First-principles data

bare (100) face of TiN, reaction Mo(PhEt)2 → C16H19Mo* + H* (by C-H scission, with the H going to the surface's N; Mo(PhEt)2 = bis(ethylbenzene)molybdenum), in-plane cell area 1.16 nm²
functional: rev-vdW-DF2//r2SCAN+rVV10
remark: r2SCAN+rVV10 missed its lab check on barriers; a structure isn't fully relaxed; crowded by its periodic images
transition-state energy (relative to the separated reactants): 0.16 eV

amorphous SiO2 of ordinary density, built by bond switching, reaction Si-O + HF → Si-F + H-O of one molecule with one Si-O bond, at one 1.63 Å bond picked as typical, with the attacked Si bonded to 4 O, and the leaving O to 2 Si at an angle of 130° to the bond
functional: r2SCAN on r2SCAN+rVV10 geometries
remark: barely checked against measurements; the glass is a bond-switching model; probably about 0.2 eV too low, to judge by coupled cluster on molecules
transition-state energy (relative to the free gas and the empty glass): 1.18 eV
activation barrier (from the molecule's lowest state beside the bond): 1.55 eV

clean copper (111) surface, reaction Ru(tmm)(CO)3 → Ru(tmm)(CO)2* + CO* (Ru(tmm)(CO)3 = tricarbonyl(trimethylenemethane)ruthenium) at a full inhibitor layer of ethanol (bound by EtOH → C2H5O* + ½ H2; 4.7 per nm²), less one molecule per cell,, in-plane cell area 1.48 nm²
functional: optB88-vdW//r2SCAN+rVV10
remark: not checked against measurements; the inhibitors move aside, over an unknown barrier; the top may be a constrained point on the way into the layer
transition-state energy (relative to the separated reactants): 0.73 eV
shift of the transition-state energy by the inhibitor (inhibited less uninhibited surface, each at its best site): 0.77 eV

a-Al₂O₃ with a surface OH coverage of 7.2 per nm², reaction [C5H9O2]* + MoO2Cl2 → Cl* + [C5H9O2]MoO2Cl at a full inhibitor layer of pivalic acid (bound by tBuCOOH + OH* → C5H9O2* + H2O; 3.6 per nm²), less one molecule per cell,, in-plane cell area 1.11 nm²
functional: HSE06-D3(BJ)//r2SCAN+rVV10
remark: not checked against measurements; from a constrained structure, not a true saddle; one patch of a glass that a learned potential made; the products lie above the transition state; the slab has a lower form
transition-state energy (relative to the separated reactants): 0.77 eV

clean ruthenium (0001) surface, reaction SiH3(NiPr2) → SiH2(NiPr2)* + H* (SiH3(NiPr2) = (diisopropylamino)silane) at a full inhibitor layer of aniline (bound by aniline → C6H6N* + ½ H2; 1.9 per nm²), in-plane cell area 1.57 nm²
functional: rev-vdW-DF2//r2SCAN+rVV10
remark: not checked against measurements
transition-state energy (relative to the separated reactants): -2.83 eV
reaction energy (from the separated reactants to the adsorbed products): -2.98 eV

bare W(110), reaction ZrCl4 → ZrCl3* + Cl* at a full inhibitor layer of (dimethylamino)trimethylsilane (bound by SiMe3(NMe2) → SiC5H14N* + ½ H2; 2.0 per nm²), less one molecule per cell,, 1.48 nm² cell
functional: r2SCAN+rVV10
remark: not checked against measurements
transition-state energy (relative to the separated reactants): -3.56 eV
activation barrier (from the adsorbed state): 0.36 eV
reaction energy (from the separated reactants to the adsorbed products): -3.56 eV

a-HfO₂ with a surface OH coverage of 6.7 per nm², reaction HfI4 → HfI4* (between the inhibitors) at a full inhibitor layer of (dimethylamino)trimethylsilane (bound by SiMe3(NMe2) + H* → SiC3H9* + C2H7N; 2.5 per nm²), less one molecule per cell,, in-plane cell area 1.19 nm²
functional: ωB97M-V//r2SCAN+rVV10
remark: not checked against measurements; a higher saddle may lie on the way; a lower path may exist; one patch of a glass that a learned potential made; the top may be a constrained point on the way into the layer
transition-state energy (relative to the separated reactants): -0.73 eV
activation barrier (from the adsorbed state): 1.12 eV

amorphous Si3N4 with 4.3 NH2 and 4.3 NH per nm², reaction N-H* + HfCl4 → N-HfCl3* + HCl at a full inhibitor layer of dichlorodimethylsilane (bound by SiMe2Cl2 + H* → SiC2H6Cl* + HCl; 2.6 per nm²), less one molecule per cell,, 1.16 nm² cell
functional: rev-vdW-DF2//r2SCAN+rVV10
remark: not checked against measurements; from a constrained structure, not a true saddle; its edge-sharing tetrahedra may be unusually reactive; one patch of a glass that a learned potential made; the products lie above the transition state; the slab has a lower form
transition-state energy (relative to the separated reactants): -0.33 eV
shift of the transition-state energy by the inhibitor (inhibited less uninhibited surface, each at its best site): 0.74 eV